DFT results

compound  functional  remark  result
GaN/In0.125Al0.6875Ga0.1875N heterojunction grown on ZnO(10−10)  HSE06 + SOC  the electron barrier from the first layer into the second missed its lab check  calculated bandgap of In0.125Al0.6875Ga0.1875N 3.706 eV
Si0.0625Ge0.9375/In0.375Ga0.625P heterojunction grown on AlAs0.5P0.5(110)  HSE06 + SOC  -  calculated bandgap of In0.375Ga0.625P 2.103 eV